Simulation summary

| compound | space group | system | theory | remark | result |
|---|---|---|---|---|---|
| uncovered (100) face of copper | - | C atom (bonded to O and 2 C, and to Cu of the surface; C-O 1.32 Å, C-C 1.39 to 1.52 Å, C-surface Cu 2.28 Å) of intact adsorbed hexafluoroacetylacetone (enol), adsorbate coverage of 0.99 per nm² | r²SCAN ΔSCF on r²SCAN+rVV10 geometries | not checked against measurements | core-level C 1s binding-energy shift (relative to C bonded to O and 2 C in gaseous Hhfac, 1.23, 1.43 and 1.54 Å from its heavy neighbours, after adding the adsorbate-free surface's work function) -4.15 eV; initial-state part of the C 1s shift (relative to C bonded to O and 2 C in gaseous Hhfac, 1.23, 1.43 and 1.54 Å from its heavy neighbours, after adding the adsorbate-free surface's work function) -0.91 eV; final-state (screening) part of the C 1s shift (relative to C bonded to O and 2 C in gaseous Hhfac, 1.23, 1.43 and 1.54 Å from its heavy neighbours, after adding the adsorbate-free surface's work function) -3.24 eV |
| 4H-silicon carbide | - | Si_C-F_C associate, 4H polytype, charge -1, on the C site with 4 Si at 1.89 Å, atom: C with 4 Si at 1.83 to 1.90 Å, 3.9 Å from the defect | PBEsol ΔSCF on r²SCAN geometries | such values missed their lab check | carbon 1s core-electron binding energy minus its value at the same site in the defect-free lattice -0.68 eV; C 1s XPS chemical shift vs. the mean of all carbon sites in the defect-free crystal -0.71 eV |
| bare (100)-oriented silicon surface with asymmetric dimers in a primitive (2×2) pattern | - | C atom (bonded to 3 H and N; one of 8 alike) of intact adsorbed Ti(NMe2)4, adsorbate coverage of 0.85 per nm² | HSE06 ΔSCF on r²SCAN+rVV10 geometries | not checked against measurements; partly dissociated, with a bond stretched by over 18% | core-level C 1s binding-energy shift relative to C bonded to 3 H and N in gaseous Ti(NMe2)4, a mean over 8 such atoms -0.12 eV |
| hydroxyl-covered monoclinic HfO₂(1̄11) with OH densities of 2.3 nm⁻² (terminal) and 2.3 nm⁻² (bridging) | - | C atom (bonded to O and Ru; one of 2 alike) of intact adsorbed RuCpEt(CO)2, adsorbate coverage of 0.76 per nm² | r²SCAN ΔSCF on r²SCAN+rVV10 geometries | not checked against measurements | core-level C 1s binding-energy shift (relative to C bonded to O and Ru in gaseous RuCpEt(CO)2) -0.01 eV; initial-state part of the C 1s shift (relative to C bonded to O and Ru in gaseous RuCpEt(CO)2) 0.86 eV; final-state (screening) part of the C 1s shift (relative to C bonded to O and Ru in gaseous RuCpEt(CO)2) -0.87 eV |
| Mo(110)-(2×1)-O (θ = 1/2, 3-fold hollow sites) | - | C atom (in C12H27HfO3; bonded to 3 H and C; one of 9 alike) of reacted Hf(OtBu)4 (split into C12H27HfO3 (on O) and C4H9O (on Mo)), adsorbate coverage of 0.55 per nm² | RPBE ΔSCF on r²SCAN+rVV10 geometries | not checked against measurements; other products may be lower | core-level C 1s binding-energy shift (relative to C bonded to 3 H and C in gaseous Hf(OtBu)4, after adding the adsorbate-free surface's work function) -0.40 eV |
| Ru(0001) slab with an ordered (2×2) overlayer of O adatoms in threefold hcp positions (¼ monolayer) | - | C atom (bonded to H, 2 C and Ru; one of 5 alike) of intact adsorbed RuCpEt(CO)2, adsorbate coverage of 0.99 per nm² | PBEsol ΔSCF on r²SCAN+rVV10 geometries | not checked against measurements; at best metastable, as a reacted form is lower | core-level C 1s binding-energy shift (relative to C bonded to H, 2 C and Ru in gaseous RuCpEt(CO)2, after adding the adsorbate-free surface's work function) -0.73 eV |
| bare (101̄0) face of AlN | - | C atom (in C4H12N2Sn; bonded to 3 H and N; C-N 1.47 Å; one of 2 alike) of reacted Sn(NMe2)4 (split into C4H12N2Sn (on Al and N), C2H6N (on Al and N) and C2H6N (on Al)), adsorbate coverage of 0.59 per nm² | HSE06 ΔSCF on r²SCAN+rVV10 geometries | not checked against measurements; other products may be lower | C 1s binding energy shift with respect to C bound to 3 H and one N in gas-phase TDMASn -0.70 eV |
| bare β-Si3N4(0001) | - | C atom (bonded to 2 H, N and C; C-N 1.50 Å, C-C 1.52 Å) of intact adsorbed Hf(NEtMe)4, coverage 0.67 per nm² | PBEsol ΔSCF on r²SCAN+rVV10 geometries | not checked against measurements; the surface is metastable, as it has a lower form; partly dissociated, with a bond stretched by over 18% | shift in C 1s core binding energy relative to carbon attached to 2 H, N and another C in Hf(NMeEt)4 gas -0.20 eV |
| α-cristobalite SiO₂(101) with OSiMe3 and OH coverages of 2.4 and 2.4 nm⁻² | - | C atom (in a molecule with no bond to the surface; bonded to 3 H and C; C-C 1.54 Å; one of 5 alike) of intact adsorbed 2,2,6,6-tetramethyl-3,5-heptanedione (enol), adsorbate coverage of 0.61 per nm² | r²SCAN ΔSCF on r²SCAN+rVV10 geometries | not checked against measurements; one of several forms of this termination | core-level C 1s binding-energy shift (relative to C bonded to 3 H and C in gaseous Hthd, a weighted mean over 6 such atoms) -0.21 eV; initial-state part of the C 1s shift (relative to C bonded to 3 H and C in gaseous Hthd, a weighted mean over 6 such atoms) 0.46 eV; final-state (screening) part of the C 1s shift (relative to C bonded to 3 H and C in gaseous Hthd, a weighted mean over 6 such atoms) -0.67 eV |
| bare (100) face of MgO | - | C atom (in a molecule with no bond to the surface; bonded to H, 2 C and Ru; one of 8 alike) of intact adsorbed Ru(EtCp)2, adsorbate coverage of 0.71 per nm² | HSE06 ΔSCF on r²SCAN+rVV10 geometries | not checked against measurements | core-level C 1s binding-energy shift (relative to C bonded to H, 2 C and Ru in gaseous Ru(EtCp)2, a mean over 8 such atoms) -0.64 eV |
| bare cubic TaN(100), distorted | - | C atom (in C5H7O; bonded to 3 H and C; one of 2 alike) of reacted acetylacetone (enol) (split into C5H7O (on Ta) and OH (on Ta)), coverage 0.65 per nm² | RPBE ΔSCF on r²SCAN+rVV10 geometries | not checked against measurements; the thin slab distorts; the surface is metastable, as it has a lower form; the slab is probably too thin, so it may be 0.4 eV off; other products may be lower | core-level C 1s binding-energy shift (relative to C bonded to 3 H and C in gaseous Hacac, a mean over 2 such atoms, after adding the adsorbate-free surface's work function) -3.02 eV |
| carbon | Fd3̄m, #227 | Mg_C-Al_C associate, charge -1, atom: C with 3 C at 1.51 to 1.52 Å and 1 Al at 1.87 Å, 1.9 Å from the defect | r²SCAN ΔSCF | such values missed their lab check; one k-point can split like atoms by about 0.3 eV | ΔBE(C 1s) vs. defect-free bulk -3.22 eV; initial-state contribution to the C 1s core-level shift relative to the perfect crystal -3.30 eV; final-state relaxation contribution to the C 1s BE shift from the perfect-lattice value 0.08 eV |
| bare (100)-oriented germanium surface with asymmetric dimers in a primitive (2×2) pattern | - | C atom (bonded to 2 C and Co, and to Ge of the surface) of intact adsorbed dicobalt hexacarbonyl tert-butylacetylene, adsorbate coverage of 0.78 per nm² | HSE06 ΔSCF on r²SCAN+rVV10 geometries | not checked against measurements; partly dissociated, with a bond stretched by over 18% | core-level C 1s binding-energy shift (relative to C bonded to 2 C and 2 Co in gaseous CCTBA) -1.58 eV |
| bare (100) face of TiN | - | C atom (in C4H10Ga; bonded to 3 H and C; one of 2 alike) of the adsorbed product of the step GaEt3 → GaEt2* + Et*, adsorbate coverage of 0.86 per nm² | RPBE ΔSCF on r²SCAN+rVV10 geometries | not checked against measurements; the product may have lower forms; the hole is probably overscreened in this small cell; a charge-transfer final state, so the main line may lie higher | C 1s core-level shift vs. C bonded to 3 H and C in gaseous TEGa (adsorbate-free surface work function added) -2.10 eV |
| bare Ir(111) | - | C atom (bonded to O and 2 C, and to Ir of the surface; C-O 1.40 Å, C-C 1.44 to 1.50 Å, C-surface Ir 2.19 Å) of intact adsorbed Ir(acac)3, coverage 0.63 per nm² | r²SCAN ΔSCF on r²SCAN+rVV10 geometries | not checked against measurements | core-level C 1s binding-energy shift (relative to C bonded to O and 2 C in gaseous Ir(acac)3, after adding the adsorbate-free surface's work function) -0.23 eV; initial-state part of the C 1s shift (relative to C bonded to O and 2 C in gaseous Ir(acac)3, after adding the adsorbate-free surface's work function) 2.03 eV; final-state (screening) part of the C 1s shift (relative to C bonded to O and 2 C in gaseous Ir(acac)3, after adding the adsorbate-free surface's work function) -2.26 eV |
| am-Al₂O₃ with a surface OH concentration of 7.2 per nm² | - | C atom (bonded to 3 H and C; one of 8 alike) of intact adsorbed Ti(OiPr)4, adsorbate coverage of 0.45 per nm² | PBEsol ΔSCF on r²SCAN+rVV10 geometries | not checked against measurements; one small patch, and a learned potential made the glass; the surface is metastable, as it has a lower form; a bond of the surface opens | core-level C 1s binding-energy shift (relative to C bonded to 3 H and C in gaseous Ti(OiPr)4) -0.09 eV |
| hydroxylated (0001) surface of wurtzite ZnO with 5.6 bridging OH groups per nm² | - | C atom (in C4H10In; bonded to 2 H, C and In; one of 2 alike) of the adsorbed product of the step O-H* + InEt3 → O-InEt2* + C2H6, adsorbate coverage of 0.92 per nm² | HSE06 ΔSCF on r²SCAN+rVV10 geometries | not checked against measurements; the slab has an unscreened polarization field; the product may have lower forms | core-level C 1s binding-energy shift (relative to C bonded to 2 H, C and In in gaseous InEt3) -2.00 eV |
| am-InGaZnO₄ with a surface OH concentration of 6.9 per nm² | - | C atom (in C5H8InO3; bonded to O and 2 C; one of 2 alike) of the adsorbed product of the step O-In(acac)2* + H2O → O-In(OH)(acac)* + Hacac (earlier: In(acac)3 binds at O-H and loses acac as Hacac), adsorbate coverage of 0.86 per nm² | r²SCAN ΔSCF on r²SCAN+rVV10 geometries | not checked against measurements; one small patch, and a learned potential made the glass; the surface is metastable, as it has a lower form; the product may have lower forms | core-level C 1s binding-energy shift (relative to C bonded to O and 2 C in gaseous In(acac)3) -0.65 eV; initial-state part of the C 1s shift (relative to C bonded to O and 2 C in gaseous In(acac)3) 0.19 eV; final-state (screening) part of the C 1s shift (relative to C bonded to O and 2 C in gaseous In(acac)3) -0.84 eV |
| SiO2 on 4H-SiC(1-100) | - | C atom (bonded to 4 Si at 1.89 to 1.99 Å; 3.0 Å from the defect's centre; 1.9 Å into the 4H-SiC from the interface) at a C vacancy (charge 0; 3.7 Å into the 4H-SiC from the interface) in a stack | PBEsol ΔSCF on HSE06 geometries | atoms' shifts narrowly missed their lab check; one small model of the interface | change in the same atom's C 1s binding energy on introducing the defect 0.17 eV; initial-state contribution to the C 1s core-level shift relative to the same atom without the defect 0.38 eV; core-hole screening contribution to the C 1s shift with respect to the same atom in the absence of the defect -0.21 eV |
| bare (110) face of InAs | - | C atom (in CH3O; bonded to 3 H and O) of the adsorbed product of the step MeOH → OMe* + H* (MeOH dissociates at a bond to H), adsorbate coverage of 0.64 per nm² | HSE06 ΔSCF on r²SCAN+rVV10 geometries | not checked against measurements; the product may have lower forms | C 1s CLS (reference: C bonded to 3 H and O in gas-phase MeOH) -2.56 eV |
| adsorbate-free CoSi₂(111) cut to expose an intact Si-Co-Si sandwich layer | - | C atom (bonded to N and 2 C; one of 2 alike) of intact adsorbed benzotriazole, adsorbate coverage of 0.91 per nm² | RPBE ΔSCF on r²SCAN+rVV10 geometries | not checked against measurements | core-level C 1s binding-energy shift (relative to C bonded to N and 2 C in gaseous benzotriazole, a mean over 2 such atoms, after adding the adsorbate-free surface's work function) -0.30 eV |
| ZrO₂(1̄11) (monoclinic, hydroxylated, bridging OH at 4.5 nm⁻²) | - | C atom (bonded to 2 O, and to O and Zr of the surface) of intact adsorbed CO2, adsorbate coverage of 0.75 per nm² | HSE06 ΔSCF on r²SCAN+rVV10 geometries | not checked against measurements; a bond of the surface opens; less sure, as electrons probably drifted into a level that the hole pulls down | C 1s XPS peak shift in binding energy, referenced to C with 2 bonded O neighbours in CO₂ vapour -3.20 eV |
| bare Rh(111) | - | C atom (bonded to H, 2 C and Zr; one of 5 alike) of intact adsorbed ZrCp(NMe2)3, coverage 1.01 per nm² | RPBE ΔSCF on r²SCAN+rVV10 geometries | not checked against measurements; the hole is probably overscreened in this small cell; a charge-transfer final state, so the main line may lie higher | core-level C 1s binding-energy shift (relative to C bonded to H, 2 C and Zr in gaseous ZrCp(NMe2)3, after adding the adsorbate-free surface's work function) 0.19 eV |
| hydroxylated hexagonal La₂O₃(0001) surface at a coverage of 10.0 OH nm⁻² | - | C atom (in C9H24N3Zr; bonded to 3 H and N; one of 3 alike) of the adsorbed product of the step O-H* + Zr(NEtMe)4 → O-Zr(NEtMe)3* + HNEtMe, adsorbate coverage of 0.83 per nm² | HSE06 ΔSCF on r²SCAN+rVV10 geometries | not checked against measurements; one of several forms of this termination; the surface is metastable, as it has a lower form; the product may have lower forms; a little less sure, as it converged slowly | C 1s chemical shift relative to C bonded to 3 H and N in gaseous tetrakis(ethylmethylamido)zirconium, averaged over 4 such atoms -1.45 eV |
| uncovered (0001) face of cobalt | - | C atom (in C2H5; bonded to 3 H and C, and to Co of the surface) of the adsorbed product of the step ZnEt* → Zn* + Et* (earlier: ZnEt2 dissociates at its bond to Et), adsorbate coverage of 1.19 per nm² | RPBE ΔSCF on r²SCAN+rVV10 geometries | not checked against measurements; the product may have lower forms | ΔBE (C 1s, adsorbate-free surface WF added) vs. C bonded to 3 H and C in DEZn gas -0.75 eV |
| clean β-Ga₂O₃(010) surface | - | C atom (in C4H12NSi; bonded to 3 H and Si; one of 2 alike) of reacted SiMe2(NMe2)2 (split into C4H12NSi (on Ga and O) and C2H6N (on Ga)), adsorbate coverage of 0.73 per nm² | HSE06 ΔSCF on r²SCAN+rVV10 geometries | not checked against measurements; the surface is metastable, as it has a lower form; other products may be lower | C 1s BE shift referenced to C attached to 3 H and one Si in BDMADMS vapor 0.90 eV |
| uncovered (110) face of tungsten | - | C atom (in C6H6N; bonded to H and 2 C, and to 2 W of the surface) of the adsorbed product of the step aniline → NHPh* + H* (aniline dissociates at a bond to H), adsorbate coverage of 0.88 per nm² | PBEsol ΔSCF on r²SCAN+rVV10 geometries | not checked against measurements; the product may have lower forms | core-level C 1s binding-energy shift (relative to C bonded to H and 2 C in gaseous aniline, C-C 1.39 to 1.40 Å, after adding the adsorbate-free surface's work function) -0.44 eV |
| bare (110) face of GaAs | - | C atom (bonded to 3 H and N; one of 2 alike) of intact adsorbed HNMe2, adsorbate coverage of 0.74 per nm² | HSE06 ΔSCF on r²SCAN+rVV10 geometries | not checked against measurements | C 1s core-level shift (CLS) vs. C bonded to 3 H and N in gas-phase HNMe2 -0.27 eV |
| bare Si₀.₅Ge₀.₅(100) slab with surface dimers buckled in a p(2 × 2) pattern | - | C atom (bonded to O, and to Si of the surface) of intact adsorbed CO, adsorbate coverage of 0.82 per nm² | PBEsol ΔSCF on r²SCAN+rVV10 geometries | not checked against measurements; one random arrangement of the alloy; less sure, as electrons probably drifted into a level that the hole pulls down | chemical shift ΔEb of the carbon 1s binding energy relative to carbon bonded to oxygen in CO vapour -5.01 eV |